* the gas-phase ligand exchange ReF6 + SiH(CH3)3 → ReHF5 + SiF(CH3)3: PBE0-D3(BJ)//ωB97X-D3(BJ) (remark: not checked against measurements; part of the path wasn't followed, so the barrier may be higher; strong spin-orbit coupling is left out) enthalpy of the doublet transition state relative to the separated reactants at 298 K 33.1 kJ mol⁻¹
* gas-phase formation of HfH3(CH3O) and AlH2(CH3O) from HfH2(CH3O)2 and AlH3 via ligand exchange: PW6B95-D3(BJ)//ωB97X-D3(BJ) (remark: not checked against measurements; the saddle lies below the separated products) activation enthalpy at 298 K relative to the separated reactants on the singlet surface -70.6 kJ mol⁻¹
* gas-phase reaction Ru(cyclo[CHCHCHCHN])(EtCp) + Si(NH2)4 → Ru(cyclo[CHCHCHCHN])(NHSi(NH2)3) + EtCpH, second reactant: a molecular model of an amino group; surface modeled: silicon nitride; EtCpH: 1-ethylcyclopentadiene: PW6B95-D3(BJ)//ωB97X-D3(BJ) (remark: not checked against measurements; the saddle lies below the separated products; another of the model's groups binds in the highest saddle, which may lie too low) activation enthalpy at 298 K relative to the separated reactants on the singlet surface 193.3 kJ mol⁻¹
* protonolysis reaction TaI5(g) + H2O2(g) → Ta(OOH)I4(g) + HI(g): ωB97M-V//ωB97X-D3(BJ) (remark: this method missed its lab check on activation energies) activation enthalpy at 298 K relative to the separated reactants on the singlet surface 16.5 kJ mol⁻¹
* the gas-phase silylation GaF3 + SiHCl3 → Ga(SiCl3)F2 + HF: PBE0-D3(BJ)//ωB97X-D3(BJ) (remark: not checked against measurements) activation enthalpy at 298 K relative to the separated reactants on the singlet surface 111.3 kJ mol⁻¹
* the gas-phase oxidative addition Ru(cymene) + H2S → RuH(cymene)(SH), cymene: p-cymene: ωB97M-V//ωB97X-D3(BJ) (ωB97X-V for some structures) (remark: this method missed its lab check on activation energies) enthalpy barrier at 298 K with respect to the free reactants on the triplet potential energy surface -82.4 kJ mol⁻¹
* protonolysis reaction HfF4 + CH3C(O)OH → Hf(CH3C(O)O)F3 + HF in the gas phase: CCSD(T)//ωB97X-D3(BJ) (remark: the same calculation in ωB97M-V missed its lab check on activation energies; the saddle lies below the separated products; its basis overbinds saddles with such heavy atoms, so the barrier is probably too low) activation enthalpy at 298 K relative to the separated reactants on the singlet surface -33.1 kJ mol⁻¹
* protonolysis reaction Rh(NH2)F5(g) + NH3(g) → Rh(NH2)2F4(g) + HF(g): ωB97M-V//ωB97X-D3(BJ) (remark: this method missed its lab check on activation energies; spin-contaminated) enthalpy of the doublet transition state relative to the separated reactants at 298 K -25.2 kJ mol⁻¹
* protonolysis reaction Ta(OH)2F3(g) + H2O(g) → Ta(OH)3F2(g) + HF(g): PBE0-D3(BJ)//ωB97X-D3(BJ) (remark: the same calculation in ωB97M-V missed its lab check on activation energies; the saddle lies below the separated products) activation enthalpy at 298 K relative to the separated reactants on the singlet surface 17.3 kJ mol⁻¹
* gas-phase silylation Co(Me-amd)2 + SiH4 → Co(Me-amd)(SiH3) + HMe-amd, HMe-amd: N,N'-dimethylacetamidine, Me-amd: N,N'-dimethylacetamidinate: PW6B95-D3(BJ)//ωB97X-D3(BJ) (remark: not checked against measurements; the saddle lies below the separated products) H(TS) − H(separated reactants) at 298 K on the quartet path 83.1 kJ mol⁻¹
* the gas-phase abstraction Sc(Me-amd)3 + CH3 → Sc(CH3NC(CH3)NCH2)(Me-amd)2 + CH4, Me-amd: N,N'-dimethylacetamidinate: PBE0-D3(BJ)//ωB97X-D3(BJ) (remark: the same calculation in ωB97M-V missed its lab check on activation energies) enthalpy of the doublet transition state relative to the separated reactants at 298 K 7.5 kJ mol⁻¹
* protonolysis reaction SiCl(CH3)3(g) + HBr(g) → SiBrCl(CH3)2(g) + CH4(g): PBE0-D3(BJ)//ωB97X-D3(BJ) (remark: the same calculation in ωB97M-V missed its lab check on activation energies) activation enthalpy at 298 K relative to the separated reactants on the singlet surface 127.5 kJ mol⁻¹
* gas-phase oxygen transfer TaHCp2 + N2O → TaH(O)Cp2 + N2: PBE0-D3(BJ)//ωB97X-D3(BJ) (remark: the same calculation in ωB97M-V missed its lab check on activation energies; strong spin-orbit coupling is left out; a far lower saddle may exist) enthalpy barrier at 298 K with respect to the free reactants on the triplet potential energy surface 38.3 kJ mol⁻¹
* protonolysis reaction VOCl3(g) + HI(g) → VOCl2I(g) + HCl(g): ωB97M-V//ωB97X-D3(BJ) (remark: this method missed its lab check on activation energies) activation enthalpy at 298 K relative to the separated reactants on the singlet surface 74.2 kJ mol⁻¹
* gas-phase formation of WO2ClF and SiClF3 from WO2Cl2 and SiF4 via ligand exchange: PBE0-D3(BJ)//ωB97X-D3(BJ) (remark: not checked against measurements) activation enthalpy at 298 K relative to the separated reactants on the singlet surface 102.2 kJ mol⁻¹
* gas-phase reaction Ru(cyclo[CHCHCHCHN])(EtCp) + C6H5OH → Ru(OC6H5)(cyclo[CHCHCHCHN]) + EtCpH, second reactant: a molecular model of a phenolic hydroxyl; surface modeled: an oxidised carbon mask, or a resist; EtCpH: 1-ethylcyclopentadiene: PW6B95-D3(BJ)//ωB97X-D3(BJ) (remark: not checked against measurements; the saddle lies below the separated products; part of the path wasn't followed, so the barrier may be higher) activation enthalpy at 298 K relative to the separated reactants on the singlet surface 185.2 kJ mol⁻¹